First-principles data

Ca<sub>2</sub>LaGeN in P4/mmm, #123 was studied in r2SCAN meta-GGA, where its density equals 4.40 g/cm³, its energy above the convex hull of competing phases equals -31 meV/atom, its cohesive energy equals 4.43 eV/atom and its N(E<sub>F</sub>) equals 0.02 per eV per atom. lithium aluminum oxide in P4/nmm, #129 was studied in r2SCAN+rVV10, where its ε<sub>s</sub> equals 6.5.